{"compound": "MgCd3Te2Se2", "space_group": "Cmm2", "method": "DFT (LDA)", "me* [m₀]": 0.08}
{"compound": "BaSrSnTiO6", "space_group": "F-43m", "method": "DFT (LDA)", "remark": "doubtful", "me* [m₀]": 2.97}
{"compound": "Hf4S7Se", "space_group": "Cm", "system": "sheet, 2 layers", "method": "rVV10", "remark": "doubtful", "me* [m₀]": 0.44}
{"compound": "CaPbSn2Te3S", "space_group": "C2/m", "method": "DFT (r2SCAN)", "me* [m₀]": 0.22}
{"compound": "PbSnTe2", "space_group": "Amm2", "system": "sheet, 2 layers", "method": "rSCAN", "me* [m₀]": 0.12}
{"compound": "AlGaTeSe4", "space_group": "I-4", "method": "DFT-PBEsol", "me* [m₀]": 0.22}
{"compound": "CoCl3", "space_group": "C2/m", "system": "sheet, 2 layers", "method": "r²SCAN+rVV10", "remark": "doubtful", "me* [m₀]": 5.16}
{"compound": "SrZn2P2", "space_group": "I4/mmm", "method": "TM", "remark": "doubtful: the gap is so narrow that the bands may be inverted", "me* [m₀]": 0.28}
{"compound": "SrAgBiSe3", "space_group": "P21/m", "method": "HISS+SOC", "me* [m₀]": 0.30}
{"compound": "SnGe4S3Te2", "space_group": "R3m", "method": "DFT-PBEsol", "remark": "doubtful: the gap is so narrow that the bands may be inverted", "me* [m₀]": 0.13}
{"compound": "MgGeF4", "space_group": "P1", "system": "sheet, 1 layer", "method": "DFT (LDA)", "me* [m₀]": 2.11}
{"compound": "α-MgCl2", "space_group": "R-3m", "system": "sheet, 1 layer", "method": "rSCAN", "me* [m₀]": 0.40}
{"compound": "RbNa2H3", "space_group": "Immm", "method": "SOGGA", "me* [m₀]": 0.65}
{"compound": "InTaOBr4", "space_group": "C2", "system": "sheet, 2 layers", "method": "HSEsol+SOC", "me* [m₀]": 0.46}
{"compound": "RbCaBrI2", "space_group": "P21/m", "method": "DFT-PBEsol", "me* [m₀]": 0.72}
{"compound": "Mg12S10TeSe", "space_group": "C2", "method": "DFT (LDA)", "me* [m₀]": 0.22}
{"compound": "HfSeHBr", "space_group": "R3m", "method": "DFT (LDA)", "me* [m₀]": 0.58}
{"compound": "Zn2SnSiN4", "space_group": "Pmn21", "method": "DFT (r2SCAN)", "me* [m₀]": 0.22}
{"compound": "Cs5AuBr4", "space_group": "I4/mmm", "method": "r²SCAN+SOC", "me* [m₀]": 0.54}
{"compound": "YLu3S3O4", "space_group": "Amm2", "method": "DFT-PBEsol", "me* [m₀]": 0.31}
{"compound": "SnGe2Si5", "space_group": "I-42m", "method": "optB88-vdW", "remark": "doubtful", "me* [m₀]": 0.13}
{"compound": "Mg2Cd8S6TeSe3", "space_group": "Pm", "method": "DFT (r2SCAN)", "me* [m₀]": 0.16}
{"compound": "Y4N2SSe2", "space_group": "C2/m", "method": "DFT-PBEsol", "me* [m₀]": 0.68}
{"compound": "CaMg5As4", "space_group": "P-3m1", "method": "rev-vdW-DF2", "me* [m₀]": 0.35}
{"compound": "rhombohedral CaUO4", "method": "DFT-PBEsol", "remark": "doubtful", "me* [m₀]": 4.17}
{"compound": "SnWMoS6", "space_group": "Cm", "method": "DFT (LDA)", "me* [m₀]": 0.93}
{"compound": "RbSrSb", "space_group": "P4/nmm", "method": "r²SCAN+D4", "me* [m₀]": 0.25}
{"compound": "In2Ga2Se5Te", "space_group": "Cm", "method": "r²SCAN+D3(BJ)", "me* [m₀]": 0.14}
{"compound": "Ba3SeTe2", "space_group": "P-3m1", "method": "DFT (r2SCAN)", "me* [m₀]": 0.40}
{"compound": "CuS2C2O6F6", "space_group": "P-1", "system": "sheet, 2 layers", "method": "HISS", "remark": "doubtful", "me* [m₀]": 5.94}
{"compound": "PbGeGa2F10", "space_group": "C2", "method": "AM05", "me* [m₀]": 0.62}
{"compound": "Cs2MgBr4", "space_group": "I4/mmm", "method": "SCAN+rVV10", "me* [m₀]": 0.37}